Computed values

Within GGA-PBEsol, a (100) film of CoPd (about 8 Å thick ({110} on the underlying cubic axes)) is found to have a lattice parameter a of 3.545 angstrom, a unit-cell parameter b of 5.425 angstrom, a mean NN distance of 2.429 angstrom and a thickness between the outermost atoms of 6.658 angstrom.
Ga_Si (8-fold site) in PdNiSi2 (No. 11) (12.5% Ga) was studied in GGA-PBE, where its lattice parameter a equals 5.500 angstrom, its unit-cell parameter b equals 3.348 angstrom, its unit-cell edge length c equals 6.004 angstrom, its avg. dopant–NN distance (8 neighbors) equals 2.583 angstrom and its change in average atomic volume equals 0.952 %.
Within GGA-PBEsol, Ge5Sn (No. 10) is found to have a lattice parameter a of 7.152 angstrom, a unit-cell parameter b of 4.123 angstrom and a unit-cell edge length c of 10.09 angstrom.
HgZnSeTe (P3m1) was studied in GGA-PBE, where its lattice parameter a equals 4.390 angstrom, its unit-cell edge length c equals 7.192 angstrom, its density equals 6.535 g/cm³, its mean NN distance equals 2.591 angstrom and its avg. distance from Te to its 4 NNs equals 2.726 angstrom.